Computed values

crystal & case & theory & remark & result \\
\hline
otherwise H-covered Si(001)-2×1 & reaction Cl* + H* → HCl(g) (recombinative desorption) at the two atoms of one dimer (Si-Cl and Si-H), 2.36 nm² cell & HSE06-D3(BJ)//r2SCAN+rVV10 with a ωB97M-V cluster correction & r2SCAN+rVV10 missed its lab check on barriers; no saddle was found & forward activation energy 3.12 eV \\
amorphous SiO$_2$ slab with 4.1 Si-bound CH$_3$ groups per nm² of surface & etch step (*O)3Si(CH3) + H2O(g) → (*O)3Si(OH) + CH4(g) (H2O replacing CH3), Si center with bond distances of 1.62, 1.64 and 1.67 Å to O and 1.85 Å to C before reaction, 1.85 Å bond cleaved, 1.45 nm² simulation cell & HSE06-D3(BJ)//r2SCAN+rVV10 & r2SCAN+rVV10 missed its lab check on barriers; may include the release of crowding strain; one patch of a glass that a learned potential made; one site of one small amorphous model & E$_{act}$ (adsorbed reactants → TS) 2.17 eV; E(TS) − E(separated reactants) 1.82 eV; reverse barrier from the adsorbed products 3.19 eV \\